{"formula": "Si(100)-(2×1):F with one F on each dimer atom", "case": "etch step (*Si)SiF3 + HF(g) → *SiH + SiF4(g) (HF breaking the last Si-Si back bond; once the site has reacted with 2 F2), 1.18 nm² surface cell", "xc": "ωB97M-V//r2SCAN+rVV10 with a CCSD(T) cluster correction", "remark": "r2SCAN+rVV10 missed its lab check on barriers", "activation barrier (from the adsorbed state) [eV]": 1.81, "transition-state energy (relative to the separated reactants) [eV]": 1.57, "reverse barrier (from the adsorbed products) [eV]": 3.53, "overall barrier (largest rise from any state to a later one, desorption included) [eV]": 1.81}
{"formula": "bare Ru(0001)", "case": "band of the skeletal bend at Ru bonded to C and 9 Ru (mixed with the skeletal bend at CH2 bonded to C and three Ru; antisymmetric Ru-C stretch of CH2 bonded to C and three Ru; one mode per cell) at the reacting site before the step Et* + H* → C2H6 (earlier: C2H6 dissociates at a bond to H), 1.0 nm² cell", "xc": "r2SCAN+rVV10", "share of the named motion in the band [%]": 37}